First-principles data

With HSE06+BSE, we obtain for Ba2YSbO6 in R-3 an Eb^exc of the direct-exciton ground state of 0.722 eV and a refractive index at 589 nm including excitonic effects of 2.036.

Calculations on CsPbCO3F in P-6m2 with HSE06+BSE yield an Eb^exc of the direct-exciton ground state of 0.707 eV and a refractive index at 589 nm including excitonic effects of 2.024.

With HSE06+BSE, we obtain for CdSnF6 in Fm-3m (constrained to the CaSnF6 lattice) an Eb^exc of the direct-exciton ground state of 1.437 eV and a refractive index at 589 nm including excitonic effects of 1.500.

With HSE06+BSE, we obtain for Na2SiTeO6 in R3 an Eb^exc of the direct-exciton ground state of 1.515 eV, a lowest bright exciton energy of 4.431 eV and a refractive index at 589 nm including excitonic effects of 1.796.